First-principles data

Within LDA, cubic BZO (Pm-3m, cubic) (under uniaxial strain of -2% in the [111] direction) is found to have an E_strain of 4.306 meV per atom and a σ (uniaxial, tension positive) of -4.856 GPa.
strontium hafnium zirconium oxide (Sr2HfZrO6) (Pmna, orthorhombic) was studied in PBE, where its a equals 5.844 Å, its unit-cell edge length b equals 8.206 Å, its lattice constant c equals 5.850 Å, its density equals 6.404 g/cm³ and its nearest-neighbor distance averaged over all atoms equals 2.180 Å.